{"formula": "Sr8S2TeSe5", "sg": "Immm", "xc": "MACE-MPA-0+D3(BJ) (machine-learned potential)", "bulk modulus B [GPa]": 46}
{"formula": "Ta2Ru3Co3", "sg": "P4mm", "case": "V_{Co}⁰ (next to 6 Co, 2 Ru and 4 Ta), 32-atom supercell", "xc": "AM05", "mean density of states in a window of roughly ±0.4 eV centred on E_F [states/eV per atom]": 1.170}
{"formula": "Ni2AgCuIn8", "sg": "P422", "xc": "MACE-MPA-0 (machine-learned potential)", "remark": "without LO-TO splitting", "maximum zone-center phonon frequency (no LO-TO splitting) [1/cm]": 171}
{"formula": "Ag2Cu3", "sg": "P42/m", "case": "neutral Ag vacancy, 30-atom cell, Ag-rich", "xc": "PBEsol", "defect formation enthalpy ΔH_f [eV]": 1.09}
{"formula": "Ti3Rh2Pt2(001)", "sg": "C2/m", "case": "18.8 Å thick", "xc": "r2SCAN", "γ_surf [J/m2]": 2.04}
{"formula": "Co2ZnSn4", "sg": "R-3m", "xc": "MACE-MPA-0 (machine-learned potential)", "remark": "without LO-TO splitting", "maximum zone-center phonon frequency (no LO-TO splitting) [1/cm]": 198}
{"formula": "ScBiO3", "sg": "P-1", "case": "V_{O}⁰ (next to 1 Bi and 1 Sc), 30-atom supercell", "xc": "PBEsol", "onset of the high-absorption region (α ≥ 10/μm) [eV]": 1.383, "optical reflectivity at a wavelength of 589 nm [%]": 17.78, "refractive index at 589 nm": 2.413, "extinction coefficient κ (λ = 589 nm)": 0.301, "refractive index at 193 nm": 2.015, "extinction coefficient κ (λ = 193 nm)": 1.796}
{"formula": "Sr3ScRhO6", "sg": "R-3c", "case": "In_{Sr}, on 1 of 12 sublattice sites", "xc": "r2SCAN", "a [Å]": 9.681, "unit-cell parameter c [Å]": 11.01, "avg. dopant–NN distance (8 neighbors) [Å]": 2.651, "atomic volume change ΔΩ/Ω_0 [%]": -0.090}
{"formula": "RaPo3", "sg": "P4/mbm", "xc": "PET-MAD-S 1.6 (machine-learned potential)", "formation enthalpy [eV atom⁻¹]": -0.87}
{"formula": "Ca4CuGa", "sg": "I422", "case": "O_{i}⁰, 24-atom supercell", "xc": "HSE06", "mean density of states in a window of roughly ±0.4 eV centred on E_F [states/eV per atom]": 0.629}
{"formula": "HfW2MoSi7As", "sg": "Cmmm", "case": "pair in the far arrangement", "xc": "PET-OMAD-S (machine-learned potential)", "pair interaction energy E_int (negative values indicate attraction) [eV]": 0.040}
{"formula": "CoPd3Zr2Si4", "sg": "C222", "xc": "TPSS", "magnetization M [μB/atom]": 0.11}
{"formula": "Ba3Sr4O7", "sg": "Immm", "case": "Se_{O} (site 4 of 4), on 1 of 14 sublattice sites", "xc": "LDA", "remark": "doubtful: it includes the strain energy of another functional's geometry", "ΔE_sub [eV]": 3.21}
{"formula": "Ni2Fe2CoPd2", "sg": "Pm", "xc": "TM", "mean density of states in a window of roughly ±0.4 eV centred on E_F [states/eV per atom]": 0.992, "spin polarization near the Fermi level [%]": -65.25, "max. atomic spin moment m_s [μB]": 2.801}
{"formula": "La3Pt2", "sg": "R-3", "case": "Pt_{La}⁰ (14-fold site), 30-atom supercell", "xc": "r2SCAN", "mean density of states in a window of roughly ±0.4 eV centred on E_F [states/eV per atom]": 0.828}
{"formula": "Ag3Te2", "sg": "P-421m", "case": "(001) surface, 10.2 Å film", "xc": "BLYP", "WF [eV]": 4.75}
{"formula": "FeCo4", "case": "(0001) film, about 8 Å thick ({111} on the underlying cubic axes), with Pt for the outermost Co", "xc": "PBEsol", "WF [eV]": 4.87}
{"formula": "BaO2F", "sg": "R3m", "case": "neutral F interstitial, 32-atom cell", "xc": "HSEsol", "remark": "doubtful: the cells may be in different spin or electronic states, so their differences needn't come from the stated change", "mean density of states in a window of roughly ±0.4 eV centred on E_F [states/eV per atom]": 0.317}
{"formula": "CaYNi2As2", "sg": "P-3m1", "xc": "r2SCAN", "mean density of states in a window of roughly ±0.4 eV centred on E_F [states/eV per atom]": 0.516}
{"formula": "zinc-blende InAs", "sg": "F-43m", "experimental value": "band gap 0.36 eV (zincblende, 300 K, direct)", "xc": "HSE06", "computed widest DOS gap near the Fermi level E_F [eV]": 0.509, "computed occupied-unoccupied gap [eV]": 0.509}
{"formula": "Pd7InSb2", "sg": "I4/mmm", "xc": "r2SCAN", "mean density of states in a window of roughly ±0.2 eV centred on E_F [states/eV per atom]": 0.319}
{"formula": "Mg2AgInSe4", "sg": "I-42m", "xc": "N12", "harmonic mean of the directional hole effective masses [m0]": 0.375, "Voigt–Reuss–Hill shear modulus [GPa]": 15.58, "Young's modulus E in the Hill approximation [GPa]": 42.13, "elastic stiffness constant C11 [GPa]": 60.83, "elastic stiffness constant C12 [GPa]": 42.74, "elastic stiffness constant C13 [GPa]": 41.08}
{"formula": "Ca4NiO6", "sg": "R-3c", "case": "Pt substituting for Ni, 1 in 4", "xc": "r2SCAN", "a [Å]": 9.149, "unit-cell parameter c [Å]": 11.11, "avg. dopant–NN distance (6 neighbors) [Å]": 2.031, "atomic volume change ΔΩ/Ω_0 [%]": 1.569}
{"formula": "Ba3Hf2VO9", "sg": "P-3m1", "case": "Hf_{i}⁰, 30 atoms per supercell, pure elements as reference", "xc": "LDA", "remark": "doubtful: it includes the strain energy of another functional's geometry", "defect formation enthalpy ΔH_f [eV]": 4.37}
{"formula": "Rh2AgAu3Zn6", "sg": "I4mm", "xc": "r2SCAN", "mean density of states in a window of roughly ±0.4 eV centred on E_F [states/eV per atom]": 0.248, "Voigt–Reuss–Hill shear modulus [GPa]": 40.27, "Young's modulus E in the Hill approximation [GPa]": 110.2, "energy of mixing ΔE_mix (reference states: RhAu2Zn3 and RhAg2Zn3, both in space group P4/mmm) [meV atom⁻¹]": -8.772, "Poisson's ratio ν_H in the Hill approximation": 0.369, "longitudinal sound speed in the polycrystalline material [km/s]": 3.998}
{"formula": "SrGe2O5", "sg": "P-1", "case": "neutral H interstitial, 48-atom cell, from the pure elements", "xc": "PBEsol", "defect formation enthalpy ΔH_f [eV]": 1.12}
{"formula": "cobalt sulfarsenide(010)", "sg": "Pmn21", "case": "13.6 Å thick", "xc": "PBEsol", "γ_surf [J/m2]": 1.92}
{"formula": "BiGaO3", "sg": "Pnma", "case": "neutral Ga-on-Bi antisite, 40-atom cell", "xc": "DD-PBE0+SOC", "computed widest DOS gap near the Fermi level E_F [eV]": 3.325, "computed occupied-unoccupied gap [eV]": 3.325}
{"formula": "TaW4", "sg": "I4/m", "xc": "r2SCAN+SOC", "mean density of states in a window of roughly ±0.4 eV centred on E_F [states/eV per atom]": 0.350}
{"formula": "MgCd2Te3", "sg": "Cc", "case": "(010) surface, 20.6 Å film", "xc": "r2SCAN", "IP [eV]": 5.68}
{"formula": "NaLiTa2S4(10-10)", "sg": "P-3m1", "case": "11.6 Å thick", "xc": "r2SCAN", "computed energy band gap [eV]": 0.00}
{"formula": "YNiAl5", "sg": "P4/mmm", "case": "Hf_{Y}, on 1 of 4 sublattice sites", "xc": "optB86b-vdW", "mean density of states in a window of roughly ±0.4 eV centred on E_F [states/eV per atom]": 0.333}